First-principles data

When tetragonal GaBP2 (P-4m2) is calculated with optPBE-vdW, the isotropic aggregate VS is 4.689 km s⁻¹ and the θD from the mean sound velocity is 610.0 K. We ran r2SCAN on Cu3Au-type Cu3Pt and found that its elastic constant C44 is 84.27 GPa, its VRH Poisson's ratio is 0.357, its speed of sound (longitudinal, polycrystalline) is 4.591 km s⁻¹, its isotropic aggregate VS is 2.166 km s⁻¹ and its θD from the mean sound velocity is 312.3 K. We ran HSE12s on monoclinic aluminum vanadate (P2/c) and found that its calculated Eg^dir is 3.191 eV. When TiMo2Si2C5 (P3m1) is calculated with LDA, the formation energy is 0.12 eV atom⁻¹. When monoclinic potassium hydrosulfide (P2_1/m) (-1.2% biaxial strain in the (001) plane) is calculated with r2SCAN (remark: without LO-TO splitting), the maximum zone-center phonon frequency (no LO-TO splitting) is 2652 cm⁻¹. When cubic NiGaAl (F-43m) is calculated with PBEsol, the frequency of the lowest Γ-point optical mode (negative values denote imaginary frequencies) is 210.2 cm⁻¹, the λ is 0.346 and the electron mean free path λ (300 K) is 13.18 nm. When tetragonal TaNi2Ga (P4/mmm) is calculated with PET-OMat-S (machine-learned potential), the elastic constant C44 is 110.8 GPa, the VRH Poisson's ratio is 0.339, the speed of sound (longitudinal, polycrystalline) is 4.811 km s⁻¹, the isotropic aggregate VS is 2.375 km s⁻¹ and the θD from the mean sound velocity is 335.2 K. We ran PET-OMat-S (machine-learned potential) on tetragonal BaCuSn (P4/nmm) and found that its formation energy is -0.37 eV atom⁻¹. We ran r²SCAN-L on tetragonal ZrTaW2Ge2 (P4mm) (on the lattice of ZrTaV2Ge2) and found that its density of states N(E) averaged over approximately EF ± 0.2 eV is 0.519 states/eV per atom. We ran SevenNet-l3i5 (machine-learned potential) on wurtzite-stannite ZnAg2SiS4 and found that its volume is 21.4 A^3/atom. We ran HSE06 on monoclinic La2ZnHgHf2As6 (Pm) and found that its density of states N(E) averaged over approximately EF ± 0.4 eV is 0.097 states/eV per atom. We ran PBEsol on Ca3PbS4 (P4/mmm) (at 8 GPa) and found that its volume is 21.0 A^3/atom. When monoclinic Tl2TiBr6 (C2/m) is calculated with PET-MAD-S 1.6 (machine-learned potential), the formation energy is -1.36 eV atom⁻¹. We ran r2SCAN on Ti6N (P-31m) (+1% biaxial strain in the (0001) plane) (remark: without LO-TO splitting) and found that its maximum zone-center phonon frequency (no LO-TO splitting) is 547 cm⁻¹. We ran PET-OMat-S (machine-learned potential) on Ga2NP (R3m) and found that its frequency of the lowest Γ-point optical mode (negative values denote imaginary frequencies) is 64.78 cm⁻¹. We ran HSE06 on monoclinic SrCa3Sn2O8 (Pm) and found that its volume is 13.5 A^3/atom. We ran PBEsol on LiMg3Sc4Pt4 (P-1) and found that its calculated band-gap energy is 0.00 eV. We ran r2SCAN on TiW (Fd-3m) and found that its formation energy is -0.02 eV atom⁻¹. We ran PBEsol on Ta3Mo5 (Fmmm) (on the lattice of W3Mo5) and found that its intrinsic resistivity at 300 K is 4.4 micro-ohm cm. We ran r2SCAN on cubic Y6AlGaN2 (Fm-3m) and found that its volume is 21.5 A^3/atom. We ran LDA on trigonal TlCdBiCl6 (P312) and found that its formation energy is -1.16 eV atom⁻¹. When tetragonal barium sulfate (I4_1/amd) is calculated with SG4, the calculated Eg^dir is 5.622 eV. When tetragonal Ge3Si (P-4m2) is calculated with PBEsol, the frequency of the lowest Γ-point optical mode (negative values denote imaginary frequencies) is 80.50 cm⁻¹. We ran r2SCAN on tetragonal Y4Au3Li (P4/mmm) (-2.4% biaxial strain in the (001) plane) and found that its length of lattice vector a is 3.542 Å, its c is 14.77 Å, its theoretical density is 8.546 g/cm^3, its mean nearest-neighbor separation is 3.062 Å, its minimum first-shell distance around Li is 3.214 Å and its maximum distance from Li to its first-shell neighbors is 3.675 Å. When B20 PtAl (P2_13) (+1.6% biaxial strain in the (111) plane) is calculated with HSE06, the volume is 14.7 A^3/atom. When tetragonal ZrMoRu (I4mm) is calculated with HSE12s, the calculated band-gap energy is 0.00 eV. When K2SO3 (P-3m1) is calculated with r2SCAN, the formation energy is -1.87 eV atom⁻¹. Measurements on it find a formation enthalpy of -266.9 kcal/mol (298 K). When rhombohedral Ti2WB6 (R-3m) is calculated with rMS-RPBEl, the calculated band-gap energy is 0.00 eV. When monoclinic BaCuAgVS4 (C2) is calculated with PBEsol, the formation energy is -0.90 eV atom⁻¹. When hexagonal Re9CN2 (P-62m) is calculated with PBEsol, the bulk modulus B is 419 GPa. We ran HSE06 on trigonal Ta2NbSi3C6 (P3m1) and found that its volume is 12.2 A^3/atom. We ran r²SCAN+SOC on monoclinic TaVGe2Si2 (C2/m) and found that its volume is 14.5 A^3/atom.